First-principles data

Task: estimate the HSE result for the carbon–lanthanum complex (C$_{O}$–La$_{Hf}$) in monoclinic hafnium(IV) oxide (P2$_1$/c, no. 14) (in its lowest form at each charge) (remark: the supercell may bias an open shell's anisotropy; not checked against measurements).
Answer: change in formation energy at a hydrostatic volume change of -1.5% (charge 0) 344 meV, change in formation energy at a hydrostatic volume change of +1.5% (charge 0) -378 meV, change in formation energy at +2% biaxial strain in the (001) plane (charge 0) -518 meV, change in formation energy at -1% strain under uniaxial stress along [100] (charge 0) 62 meV and change in formation energy at +1% strain under uniaxial stress along [100] (charge 0) -76 meV

Q: What does HSE give for Cl on O's site next to interstitial F in monoclinic ZrO2 (P21/c) (in its lowest form at each charge) (remark: the supercell may bias an open shell's anisotropy; not checked against measurements)?
A: The change in formation energy at a hydrostatic volume change of -1.5% (charge -1, Fermi level at the valence band top) is 193 meV, the change in formation energy at a hydrostatic volume change of +1.5% (charge -1, Fermi level at the valence band top) is -171 meV, the change in formation energy at -2% biaxial strain in the (001) plane (charge -1, Fermi level at the valence band top) is 473 meV, the change in formation energy at +2% biaxial strain in the (001) plane (charge -1, Fermi level at the valence band top) is -354 meV, the change in formation energy at -1% strain under uniaxial stress along [100] (charge -1, Fermi level at the valence band top) is 44 meV and the change in formation energy at +1% strain under uniaxial stress along [100] (charge -1, Fermi level at the valence band top) is -46 meV.

Q: What does HSE give for vanadium (V, which isn't a vacancy) on B's site in cubic BAs (F-43m) (in its lowest form at each charge) (remark: not checked against measurements)?
A: The change in formation energy at a hydrostatic volume change of -1.5% (charge -1, Fermi level at the valence band top) is 164 meV, the change in formation energy at a hydrostatic volume change of +1.5% (charge -1, Fermi level at the valence band top) is -164 meV, the change in formation energy at -2% biaxial strain in the (001) plane in the most favourable orientation (charge -1, Fermi level at the valence band top) is 213 meV, the change in formation energy at -1% strain under uniaxial stress along [110] in the most favourable orientation (charge -1, Fermi level at the valence band top) is 6 meV and the change in formation energy at +1% strain under uniaxial stress along [110] in the most favourable orientation (charge -1, Fermi level at the valence band top) is -136 meV.

Q: What does HSE give for the yttrium–fluorine complex (Y$_{Ca}$–F$_{i}$) in fluorite calcium difluoride (in its lowest form at each charge) (remark: not checked against measurements)?
A: The change in formation energy at a hydrostatic volume change of -1.5% (charge 0) is 30 meV, the change in formation energy at a hydrostatic volume change of +1.5% (charge 0) is -27 meV, the change in formation energy at -2% biaxial strain in the (001) plane in the most favourable orientation (charge 0) is 48 meV, the change in formation energy at +2% biaxial strain in the (001) plane in the most favourable orientation (charge 0) is -68 meV, the change in formation energy at -1% strain under uniaxial stress along [110] in the most favourable orientation (charge 0) is 8 meV and the change in formation energy at +1% strain under uniaxial stress along [110] in the most favourable orientation (charge 0) is -6 meV.

Q: What does HSE give for Bi on Si's site next to C on Si's site in diamond cubic Si (Fd-3m) (in its lowest form at each charge)?
A: The change in formation energy at a hydrostatic volume change of -1.5% (charge -1, Fermi level at the valence band top) is -66 meV, the change in formation energy at a hydrostatic volume change of +1.5% (charge -1, Fermi level at the valence band top) is 59 meV, the change in formation energy at -2% biaxial strain in the (001) plane in the most favourable orientation (charge -1, Fermi level at the valence band top) is -248 meV, the change in formation energy at -1% strain under uniaxial stress along [110] in the most favourable orientation (charge -1, Fermi level at the valence band top) is -165 meV and the change in formation energy at +1% strain under uniaxial stress along [110] in the most favourable orientation (charge -1, Fermi level at the valence band top) is -88 meV.

Q: What does HSE give for the nitrogen–tin complex (N$_{C}$–Sn$_{C}$) in diamond (carbon) (in its lowest form at each charge)?
A: The change in formation energy at a hydrostatic volume change of -1.5% (charge +1, Fermi level at the valence band top) is 710 meV, the change in formation energy at a hydrostatic volume change of +1.5% (charge +1, Fermi level at the valence band top) is -692 meV, the change in formation energy at -2% biaxial strain in the (001) plane in the most favourable orientation (charge +1, Fermi level at the valence band top) is 1815 meV, the change in formation energy at +2% biaxial strain in the (001) plane in the most favourable orientation (charge +1, Fermi level at the valence band top) is -1367 meV, the change in formation energy at -1% strain under uniaxial stress along [110] in the most favourable orientation (charge +1, Fermi level at the valence band top) is 445 meV and the change in formation energy at +1% strain under uniaxial stress along [110] in the most favourable orientation (charge +1, Fermi level at the valence band top) is -358 meV.

Task: estimate the HSE result for a substitutional arsenic impurity at the silicon site complexed with a substitutional vanadium impurity at the silicon site in 4H-carborundum (in its lowest form at each charge) (remark: not checked against measurements).
Answer: change in formation energy at a hydrostatic volume change of -1.5% (charge 0) 173 meV, change in formation energy at a hydrostatic volume change of +1.5% (charge 0) -169 meV, change in formation energy at -2% biaxial strain in the (001) plane (charge 0) 457 meV, change in formation energy at +2% biaxial strain in the (001) plane (charge 0) -468 meV, change in formation energy at -1% strain under uniaxial stress along [100] in the most favourable orientation (charge 0) 88 meV and change in formation energy at +1% strain under uniaxial stress along [100] in the most favourable orientation (charge 0) -96 meV

Q: What does HSE give for Hf on Al's site next to La on Al's site in alpha-Al2O3 (R-3c) (in its lowest form at each charge) (remark: the supercell may bias an open shell's anisotropy; not checked against measurements)?
A: The change in formation energy at a hydrostatic volume change of -1.5% (charge -1, Fermi level at the valence band top) is 817 meV, the change in formation energy at a hydrostatic volume change of +1.5% (charge -1, Fermi level at the valence band top) is -798 meV, the change in formation energy at -2% biaxial strain in the (001) plane (charge -1, Fermi level at the valence band top) is 1852 meV, the change in formation energy at +2% biaxial strain in the (001) plane (charge -1, Fermi level at the valence band top) is -1988 meV, the change in formation energy at -1% strain under uniaxial stress along [100] in the most favourable orientation (charge -1, Fermi level at the valence band top) is 292 meV and the change in formation energy at +1% strain under uniaxial stress along [100] in the most favourable orientation (charge -1, Fermi level at the valence band top) is -404 meV.

Q: What does HSE give for As on Te's site next to a vacancy of Cd in zinc-blende CdTe (F-43m) (in its lowest form at each charge) (remark: not checked against measurements)?
A: The change in formation energy at a hydrostatic volume change of -1.5% (charge -2, Fermi level at the valence band top) is -126 meV, the change in formation energy at a hydrostatic volume change of +1.5% (charge -2, Fermi level at the valence band top) is 100 meV, the change in formation energy at -2% biaxial strain in the (001) plane in the most favourable orientation (charge -2, Fermi level at the valence band top) is -242 meV, the change in formation energy at +2% biaxial strain in the (001) plane in the most favourable orientation (charge -2, Fermi level at the valence band top) is -101 meV, the change in formation energy at -1% strain under uniaxial stress along [110] in the most favourable orientation (charge -2, Fermi level at the valence band top) is -113 meV and the change in formation energy at +1% strain under uniaxial stress along [110] in the most favourable orientation (charge -2, Fermi level at the valence band top) is -26 meV.

Task: estimate the HSE result for the boron–zirconium complex (B$_{Al}$–Zr$_{Al}$) in wurtzite aluminium nitride (in its lowest form at each charge) (remark: not checked against measurements).
Answer: change in formation energy at a hydrostatic volume change of -1.5% (charge 0) -24 meV, change in formation energy at a hydrostatic volume change of +1.5% (charge 0) 23 meV, change in formation energy at -2% biaxial strain in the (001) plane (charge 0) 114 meV, change in formation energy at +2% biaxial strain in the (001) plane (charge 0) -130 meV, change in formation energy at -1% strain under uniaxial stress along [100] in the most favourable orientation (charge 0) 1 meV and change in formation energy at +1% strain under uniaxial stress along [100] in the most favourable orientation (charge 0) -56 meV

Task: estimate the HSE result for the carbon–tin complex (C$_{O}$–Sn$_{In}$) in bixbyite diindium trioxide (in its lowest form at each charge) (remark: the pair may not be bound; the supercell may bias an open shell's anisotropy; not checked against measurements).
Answer: change in formation energy at a hydrostatic volume change of -1.5% (charge +2, Fermi level at the valence band top) 80 meV, change in formation energy at a hydrostatic volume change of +1.5% (charge +2, Fermi level at the valence band top) -82 meV, change in formation energy at -2% biaxial strain in the (001) plane in the most favourable orientation (charge +2, Fermi level at the valence band top) -91 meV, change in formation energy at +2% biaxial strain in the (001) plane in the most favourable orientation (charge +2, Fermi level at the valence band top) -238 meV, change in formation energy at -1% strain under uniaxial stress along [110] in the most favourable orientation (charge +2, Fermi level at the valence band top) -62 meV and change in formation energy at +1% strain under uniaxial stress along [110] in the most favourable orientation (charge +2, Fermi level at the valence band top) -96 meV

Q: What does HSE give for Ge on Ga's site next to Zn on Ga's site in β-Ga2O3 (C2/m) (in its lowest form at each charge) (remark: the pair may not be bound; the supercell may bias an open shell's anisotropy; not checked against measurements)?
A: The change in formation energy at a hydrostatic volume change of -1.5% (charge +2, Fermi level at the valence band top) is 78 meV, the change in formation energy at a hydrostatic volume change of +1.5% (charge +2, Fermi level at the valence band top) is -82 meV, the change in formation energy at -2% biaxial strain in the (001) plane (charge +2, Fermi level at the valence band top) is 214 meV, the change in formation energy at +2% biaxial strain in the (001) plane (charge +2, Fermi level at the valence band top) is -65 meV, the change in formation energy at -1% strain under uniaxial stress along [100] (charge +2, Fermi level at the valence band top) is 40 meV and the change in formation energy at +1% strain under uniaxial stress along [100] (charge +2, Fermi level at the valence band top) is -40 meV.